Computed values

intermetallic MnFe9CoPt [P4mm, no. 99], neutral iron vacancy (site 1 of 6), 24-atom host supercell, chemical potentials taken from the elemental phases / r2SCAN / formation energy 2.2 eV